Crystal & Symmetry & Functional & Remark & Formation energy [eV atom⁻¹] \\
\hline
rhombohedral Cu$_{3}$S$_{2}$Se & No. 160 & DFT-PBEsol & - & -0.18 \\
MnFe & P4/nmm & RPA@PBEsol & doubtful: it includes the strain energy of another functional's geometry & 0.10 \\
rhombohedral CoPtSi$_{2}$Ti$_{2}$ & No. 160 & RPA@r2SCAN & - & -0.40 \\
monoclinic Mo$_{2}$Se$_{3}$Te$_{3}$Ti & No. 8 & r2SCAN+rVV10 & - & -0.63 \\
LaNi12B6 & R-3m & DFT-r2SCAN & - & -0.40 \\
FeCoIn & I4mm & DFT-r2SCAN & - & 0.08 \\
orthorhombic NO$_{2}$ScSi & No. 74 & DFT-HSE06 & - & -2.38 \\
monoclinic NiPdPt$_{2}$Si$_{4}$ & No. 6 & BLYP & - & -0.40 \\
orthorhombic C$_{4}$CoLi$_{3}$ & No. 71 & r2SCAN+rVV10 & - & 0.12 \\
Fe3Mn2Pt4Ni3 & P2/m & DFT-PBEsol & not the ground state & -0.12 \\
tetragonal Au$_{4}$CrMg$_{3}$ & No. 139 & DFT-PBEsol & not the ground state & -0.37 \\
Ba4AsTe2Br & I4/mmm & DFT-HSE06 & - & -1.92 \\